* Gd2S3-type scandia: DFT-HSE06 enthalpy of formation -3.56 eV/atom; vs experiment: Sc2O3 (Ia-3): formation enthalpy -1906.7 kJ/mol (298 K)
* monoclinic MoFeLiO₄Cl [#11]: r2SCAN+U calculated E_gap 2.36 eV
* cubic IrTi₂Si [#225]: DFT-r2SCAN net spin moment 0.55 μB per atom
* Heusler Ir2MnAl [Fm-3m]: DFT-r2SCAN mass density 14.11 g/cm3, signed distance to the hull of all other phases (positive above) 18 meV per atom, energy of cohesion 6.02 eV/atom, density of states at the Fermi level 0.44 per eV per atom
* tetragonal SnSc₂H₂ [#139]: DFT-r2SCAN net spin moment 0.00 μB per atom
* monoclinic bismuth manganite [#15]: r2SCAN+rVV10 enthalpy of formation -1.75 eV/atom
* perovskite CsCaH3 [Pm-3m]: QSGW with the vertex fundamental gap from vertex-corrected quasiparticle self-consistent GW 5.93 eV, minimum direct band gap from QSGW with vertex corrections 5.93 eV
* rhombohedral K₃AsO₃S [#161]: DFT-r2SCAN atomic volume 21.5 A^3/atom
* triclinic Sn₂FeFrO₆ [#2]: DFT-r2SCAN enthalpy of formation -1.75 eV/atom
* trigonal RhTeI [#156]: DFT-HSE06 calculated E_gap 0.60 eV
* NaIO3 [Pnma]: DFT-r2SCAN reaction energy for O₂ evolution 1.21 eV per molecule, relative mass loss Δm/m_0 for the first O₂ release step 24.3 %
* orthorhombic VMg₂O₃ [#44]: DFT-r2SCAN stabilisation energy of non-collinear magnetic order with respect to the lowest-energy collinear order 14.1 meV per magnetic atom, energy gain of noncollinear order at fixed geometry 7.2 meV per magnetic atom, energy gain of noncoplanar order over the lowest coplanar or collinear state 0.0 meV per magnetic atom, stabilisation energy of the lowest-energy order found (collinear or non-collinear) with respect to the candidate's own magnetic order 14.1 meV per magnetic atom, angle between the closest noncollinear magnetic moments 133 °, net magnetic moment per magnetic atom with unconstrained spin directions 0.15 μ_B
* orthorhombic NiMgSi₂ [#63]: DFT-PBEsol net spin moment 0.00 μB per atom
* monoclinic Ca₃P₃N₇ [#13], gap: G0W0, wavelength: 589, thickness: 500: r2SCAN with independent particles and G0W0's gap spread of the absorption onset energy E_onset between polarisations 0.21 eV, α at λ = 589 nm 0.00 per μm, theoretical maximum solar cell efficiency for a film 500 nm thick 0.0 %, ion-clamped dielectric constant within the independent-particle approximation (IPA) 3.94, Abbe coefficient 43.9
* Ge3Sb2O9 [P63/m]: r2SCAN+rVV10 mass density 4.88 g/cm3, signed distance to the hull of all other phases (positive above) 54 meV per atom, energy of cohesion 4.79 eV/atom
* Ti2Al5Si [P-4m2]: DFT-PBE bulk modulus B_0 112 GPa
* K2TiWO6 [P4mm]: DFT-HSE06 calculated smallest direct gap 2.95 eV, mass density 4.62 g/cm3, signed distance to the hull of all other phases (positive above) 56 meV per atom
* tetragonal Sn₂Ta₅Si [#140]: DFT-r2SCAN atomic volume 17.8 A^3/atom
* Tl2InNbTe4 [I-42m]: r2SCAN+rVV10 atomic volume 34.8 A^3/atom
* perite BiPbO₂Cl: DFT-r2SCAN enthalpy of formation -1.43 eV/atom
* Zr3Al3C5 [P-6m2]: DFT-PBEsol net spin moment 0.00 μB per atom
* rhombohedral Pd₄Y₃ [#148]: DFT-r2SCAN calculated E_gap 0.00 eV
* hexagonal Ir₃ScB₂ [#191]: DFT-r2SCAN atomic volume 12.8 A^3/atom
* monoclinic Ga₂Zn₃Te₂O₁₂ [#5]: DFT-PBE enthalpy of formation -1.32 eV/atom